Simulation summary

| Formula | Space group | Case | Method | Remark | Result |
|---|---|---|---|---|---|
| MnBi2Se2Te2 | P1 | As substituting for Se (next to 3 Bi), 1 in 8 | PBE+D3(BJ) | doubtful: the moment doesn't fit the electron count, so bands are partly filled on this k-mesh | net spin magnetic moment per cell 0.666 Bohr magnetons; max. atomic spin moment ms 4.094 Bohr magnetons |
| B2 caesium bromide | - | tellurium on the bromine site (Te_Br), 1/16 substitution | PBE+D3(BJ) | - | net spin magnetic moment per cell 1 Bohr magnetons; max. atomic spin moment ms 0.673 Bohr magnetons |
| orthorhombic Mg3ZnF8 | Pmmm | silver on the magnesium site (Ag_Mg) (site 3 of 3), 1/9 substitution | PBE | - | net spin magnetic moment per cell 1 Bohr magnetons; max. atomic spin moment ms 0.595 Bohr magnetons |
| orthorhombic VNbO4 | Imm2 | neutral vanadium vacancy defect (Va_V), supercell size: 24 atoms | HSEsol | - | net spin magnetic moment per cell 3 Bohr magnetons; max. atomic spin moment ms 0.751 Bohr magnetons |
| tetragonal Mg5Zn2O7 | I4/mmm | gallium on the magnesium site (Ga_Mg) (site 1 of 3), 10% Ga doping | PW91 | doubtful | net spin magnetic moment per cell 0.114 Bohr magnetons; max. atomic spin moment ms 0.045 Bohr magnetons |
| rhombohedral GaAl2N3 | R3 | neutral aluminum vacancy defect (Vac_Al) (site 1 of 2), supercell size: 48 atoms | PBE | - | net spin magnetic moment per cell 3.001 Bohr magnetons; max. atomic spin moment ms 0.427 Bohr magnetons |
| trigonal In2AlAs3 | P3m1 | neutral arsenic vacancy defect (Vac_As) (next to 3 Al and 1 In), supercell size: 24 atoms | r2SCAN | doubtful: the moment doesn't fit the electron count, so bands are partly filled on this k-mesh | net spin magnetic moment per cell 0.776 Bohr magnetons; max. atomic spin moment ms 0.049 Bohr magnetons |
| rhombohedral Sr4SSe3 | R-3m | phosphorus on the sulfur site (P_S), 1/4 substitution | PBEsol | - | net spin magnetic moment per cell 1 Bohr magnetons; max. atomic spin moment ms 0.239 Bohr magnetons |
| orthorhombic MgZnSiO4 | Imma | boron on the silicon site (B_Si), 1/8 substitution | LDA | - | net spin magnetic moment per cell 0.964 Bohr magnetons; max. atomic spin moment ms 0.092 Bohr magnetons |
| cubic YF3 (yttrium(III) fluoride) | Pm-3m | hafnium on the yttrium site (Hf_Y), 1/8 substitution | PBE | doubtful: the moment doesn't fit the electron count, so bands are partly filled on this k-mesh | net spin magnetic moment per cell 0.875 Bohr magnetons; max. atomic spin moment ms 0.512 Bohr magnetons |
| fluorite-type barium difluoride | - | neutral lithium interstitial (Li_i), supercell size: 24 atoms | WC | - | net spin magnetic moment per cell 1 Bohr magnetons; max. atomic spin moment ms 0.031 Bohr magnetons |
| rhombohedral LiAgCl2 | R-3m | cobalt on the lithium site (Co_Li), 1/7 substitution | PBEsol | - | net spin magnetic moment per cell 2 Bohr magnetons; max. atomic spin moment ms 1.925 Bohr magnetons |
| trigonal ZrSnS2Se2 | P3m1 | nitrogen on the sulfur site (N_S) (next to 3 Sn), 1/8 substitution | LDA | doubtful | net spin magnetic moment per cell 0.000 Bohr magnetons; max. atomic spin moment ms 0.000 Bohr magnetons |
| trigonal Hg4Zn4S7Se | P3m1 | bismuth on the sulfur site (Bi_S) (site 4 of 7), 4.76% Bi doping | PBE | doubtful: the moment doesn't fit the electron count, so bands are partly filled on this k-mesh | net spin magnetic moment per cell 0.778 Bohr magnetons; max. atomic spin moment ms 0.113 Bohr magnetons |
| hexagonal SrTiO3 (strontium titanium trioxide) | P6_3/mmc | neutral strontium vacancy defect (Vac_Sr) (9-fold site), supercell size: 30 atoms | r2SCAN | doubtful | net spin magnetic moment per cell 1.997 Bohr magnetons |
| tetragonal GeSi5N8 | I-4 | aluminum on the silicon site (Al_Si) (site 2 of 2), 1/20 substitution | PBEsol | - | net spin magnetic moment per cell 1 Bohr magnetons; max. atomic spin moment ms 0.048 Bohr magnetons |